{"compound": "TlLiGe", "space_group": "P63mc, #186", "method": "r2SCAN", "electronic density of states near the Fermi level (within about 0.2 eV) [states/eV per atom]": 0.120}
{"compound": "Ti2CoCu", "space_group": "P4/mmm", "method": "LDA", "electronic density of states near the Fermi level (within about 0.2 eV) [states/eV per atom]": 1.308, "mean magnitude of the group velocity on the Fermi surface [10⁵ m/s]": 2.440}
{"compound": "Co2LaB2", "space_group": "I4/mmm, #139", "system": "(001) biaxial strain, ε∥ = +1.6%, ε⊥ = 0", "method": "r2SCAN", "electronic density of states near the Fermi level (within about 0.2 eV) [states/eV per atom]": 0.414, "E_strained − E_unstrained [meV per atom]": 8.193, "avg. in-plane stress (+ = tension) [GPa]": 6.069}
{"compound": "Mo", "space_group": "Im-3m", "system": "+2.4% biaxial strain in the (001) plane, other dimensions held", "method": "rSCAN", "electronic density of states near the Fermi level (within about 0.2 eV) [states/eV per atom]": 0.591, "mean magnitude of the group velocity on the Fermi surface [10⁵ m/s]": 7.950, "E_strained − E_unstrained [meV per atom]": 34.97, "avg. in-plane stress (+ = tension) [GPa]": 13.97}
{"compound": "Ag2P", "space_group": "P6/mmm", "method": "PBE+D3(BJ)", "electronic density of states near the Fermi level (within about 0.2 eV) [states/eV per atom]": 0.370, "mean magnitude of the group velocity on the Fermi surface [10⁵ m/s]": 7.710}
{"compound": "Pd6GeSi2", "space_group": "P-62m", "system": "+1.5% uniaxial strain along [11-20], other dimensions held", "method": "LDA", "electronic density of states near the Fermi level (within about 0.2 eV) [states/eV per atom]": 0.233}
{"compound": "ordered TiW0.5Mo0.5Si2", "space_group": "Pm, #6", "system": "+1% isotropic strain within the (001) plane", "method": "SCAN", "electronic density of states near the Fermi level (within about 0.2 eV) [states/eV per atom]": 0.418}
{"compound": "Al6NiCoRu", "space_group": "P3m1, #156", "system": "lattice parameters set to RuCoNiSi6 values", "method": "PBE", "electronic density of states near the Fermi level (within about 0.2 eV) [states/eV per atom]": 0.457}